Simulation summary

We ran DFT-LDA on a bilayer of GaSe-type Ga2SSe (S-Ga-Ga-Se from the bottom) on H-MoTe2 in AbA CaaC stacking (stacking listed bottom to top, anions in uppercase, layers strained to a common in-plane lattice constant) (remark: not checked against measurements) and found that its energy relative to AbA BccB stacking is 17.01 meV per unit cell, its interlayer spacing between the facing atomic planes is 3.236 Å, its electrostatic potential step (vacuum above minus below) is 259.8 mV, its interlayer shear mode of rigid layers is 13.8 cm-1 and its interlayer breathing mode of rigid layers is 24.7 cm-1.